## the gas-phase reaction HfCp2Cl2 + SiH(OSiH3)3 → Hf(Si(OSiH3)3)CpCl2 + CpH, second reactant: a molecular model of a hydride; surface modeled: silica
ωB97M-V//ωB97X-D3(BJ) results
Eckart tunneling factor at the highest transition state (100 °C): 1
Eckart tunneling factor at the highest transition state (200 °C): 1
Eckart tunneling factor at the highest transition state (300 °C): 1
Eckart tunneling factor at the highest transition state (400 °C): 1

## SiI + Cl⁺ + 2e⁻ channel in the electron ionization of gas-phase SiClI
PBE0-D3(BJ)//ωB97X-D3(BJ) results
remark: not checked against measurements
thermochemical threshold energy at 0 K: 17.23 eV

## vacuum-separated ZrO2 (201) slab containing 7 cation planes and constructed from the antipolar orthorhombic structure (space group Pbca), clean slab, indexed to a 10.1 × 5.3 × 5.1 Å bulk cell
r2SCAN+rVV10 results
remark: not checked against measurements
surface stress along the cell's 5.26 Å edge (positive if tensile): -1.04 N/m
surface stress perpendicular to the cell's 5.26 Å edge (positive if tensile): 7.49 N/m
magnitude of the shear surface stress along the cell's 5.26 Å edge: 0.36 N/m

## reaction Ni(acac)* → Ni* + acac* on Al/Ni-terminated NiAl(110), acac: acetylacetonate
rev-vdW-DF2 results
remark: this method puts whole depositions too far uphill
reaction energy (each species adsorbed separately): 0.27 eV

## Al(CH3)2Cl2* → Al(CH3)2Cl* + Cl* on Al3Sc(111)
non-spin-polarized r2SCAN+rVV10//rev-vdW-DF2 in VASP results
remark: the same calculation in rev-vdW-DF2 missed its lab check; these minima needn't be the lowest
forward barrier from the local minimum just before the transition state: 0.124 eV
reverse barrier from the local minimum just after the transition state: 0.424 eV

## gaseous ZnS⁻, doublet, anion of: zinc monosulfide
ωB97X-D3(BJ) results
Zn-S distance: 2.125 Å

## TaNF3(ads) → TaNF2(ads) + F(ads) on ε-TaN(10-11) (N termination)
harmonic transition-state theory on rev-vdW-DF2 results
remark: this method missed its lab check on barriers
log10 of the forward rate constant in s⁻¹ (200 °C): 7.7
log10 of the forward rate constant in s⁻¹ (300 °C): 8.6
log10 of the forward rate constant in s⁻¹ (400 °C): 9.2
log10 of the backward rate constant in s⁻¹ (300 °C, per site at unit coverages): 3.3

## orthorhombic PdYSi (Pmmn), r2SCAN-relaxed structure, a < c < b
HSE06 + Boltzmann transport with a constant relaxation time results
remark: the same calculation in r2SCAN missed its lab check on Hall coefficients for a constant mean free path; a component's sign depends on the scattering that is assumed; so anisotropic that a polycrystal's value can lie far from the mean
ordinary weak-field Hall coefficient at 295 K (negative if electron-like) (field along a): 4.42 ×10⁻¹⁰ m³/C
ordinary weak-field Hall coefficient at 295 K (negative if electron-like) (field along b): 13.8 ×10⁻¹⁰ m³/C
ordinary weak-field Hall coefficient at 295 K (negative if electron-like) (field along c): 3.54 ×10⁻¹⁰ m³/C
ordinary weak-field Hall coefficient at 295 K (negative if electron-like) (averaged over directions): 7.27 ×10⁻¹⁰ m³/C

## clean a-HfO2, etch step SOCl2(g) → Cl (on 1 Hf) + SOCl (on 1 Hf and 1 O) (SOCl2 breaking its S-Cl bond), periodic surface cell, 1.19 nm² in area
r2SCAN+rVV10 results
remark: one patch of a glass that a learned potential made
Bader charge of the reacting Hf atom at the transition state: 2.66 e
Bader charge of the reacting O atom at the transition state: -1.22 e
Bader charge of the reacting S atom at the transition state: 1.84 e
Bader charge of the reacting Cl atom at the transition state: -0.38 e

## La7Ir3 (P63mc), r2SCAN structure
LAK + Boltzmann transport with a constant relaxation time results
remark: the same calculation in r2SCAN missed its lab check on Hall coefficients for a constant mean free path
ordinary weak-field Hall coefficient at 295 K (negative if electron-like) (field along a): 4.70 ×10⁻¹⁰ m³/C
ordinary weak-field Hall coefficient at 295 K (negative if electron-like) (field along c): 8.48 ×10⁻¹⁰ m³/C
ordinary weak-field Hall coefficient at 295 K (negative if electron-like) (averaged over directions): 5.96 ×10⁻¹⁰ m³/C

## c-CH2CH2CH2CH2CH2CH2/Ru(0001)
detailed balance with unit sticking on optB88-vdW//rev-vdW-DF2 results
remark: the same calculation in rev-vdW-DF2 missed its lab check on binding energies
log10 of the desorption rate constant in s⁻¹ (200 °C): 6.8
log10 of the desorption rate constant in s⁻¹ (300 °C): 8.3
log10 of the desorption rate constant in s⁻¹ (400 °C): 9.3

## adsorbate-free Co(0001) surface, ordered monolayer of the sulfonic acid C4H10O3S (R-SO3H → RSO3* + ½ H2, R = butyl)
BEEF-vdW on rev-vdW-DF2 geometries results
remark: not checked against measurements; a small difference, which magnifies errors
reaction energy per added molecule (on going from 3.17 to 3.81 per nm², negative if favourable): -1.2 eV
reaction energy per added molecule (on going from 3.81 to 4.76 per nm², negative if favourable): -1.2 eV

## tetragonal Ag2SrSi2 (I4/mmm)
HSE06 results
remark: not checked against measurements
product ρλ of resistivity and mean free path (constant mean free path, along a): 17.5 ×10⁻¹⁶ Ω m²
product ρλ of resistivity and mean free path (constant mean free path, along c): 12.7 ×10⁻¹⁶ Ω m²
product ρλ of resistivity and mean free path (constant mean free path, averaged over directions): 15.5 ×10⁻¹⁶ Ω m²

## Al_Ir in the outermost atomic layer of Ir(100)
BEEF-vdW on rescaled rev-vdW-DF2 geometries results
remark: the same calculation in rev-vdW-DF2 missed its lab check on pure metals; the real surface reconstructs, unlike this one
substitution energy (Al taken from solid Al, Ir returned to solid Ir): -1.67 eV
segregation energy (from the like site 3.8 Å deep, negative if this site is favored): -0.36 eV

## hexagonal NiBa2Si3 (P-62m), after r2SCAN structural relaxation
r2SCAN + Boltzmann transport with a constant mean free path results
remark: this method missed its lab check; the mean Hall coefficient's sign depends on the scattering that is assumed; so anisotropic that a polycrystal's value can lie far from the mean
ordinary weak-field Hall coefficient at 295 K (negative if electron-like) (field along a): -1.41 ×10⁻¹⁰ m³/C
ordinary weak-field Hall coefficient at 295 K (negative if electron-like) (field along c): -12.5 ×10⁻¹⁰ m³/C
ordinary weak-field Hall coefficient at 295 K (negative if electron-like) (averaged over directions): -5.12 ×10⁻¹⁰ m³/C

## amorphous InGaZnO4 of low density (5.53 g/cm³), In atom (bonded to 5 O; to 6 O without the defect; 2.44 Å from the defect) at an O vacancy holding two H (charge +2; as one H on metal and a hydroxyl; the missing O was bonded to 3 In and 1 Ga; nearest metals Ga at 1.9 Å, In at 2.3 Å, In at 2.4 Å, In at 2.6 Å and In at 3.5 Å)
r2SCAN results
remark: not checked against measurements; a learned potential made the glass; includes a lasting rearrangement of the glass; without the cell's charged background, about 0.2 eV higher per unit of positive charge; with the core hole its sign may differ
initial-state In 1s binding-energy shift (relative to its element's mean in the defect-free film): -0.01 eV
initial-state In 1s binding-energy shift (relative to the same atom without the defect): 0.02 eV